Computed values

hybrid DFT (HSE06) gives the (010) surface plane of Na2US3 [C2/m] (11.9 Å thick) a maximum atom-resolved spin moment of 1.872 μ_B.
N12 predicts that a neutral missing Cd atom (VCd) (site 2 of 3) in ordered Mg0.375Cd0.5Zn0.125O [Pmm2] (32-site supercell) (remark: doubtful: the moment doesn't fit the electron count, so bands are partly filled on this k-mesh) has a net spin magnetisation per cell of 1.75 μ_B and a maximum atom-resolved spin moment of 0.233 μ_B.
DFT (PBEsol) gives a N substitutional on C (NC) in LaCo3CuC [P6/mmm] (1 out of 6) a substitution energy of -0.4 eV.
DFT (r2SCAN) gives Sr2Ag2ZrSe4S [Cm] an electron effective mass of 0.48 m₀.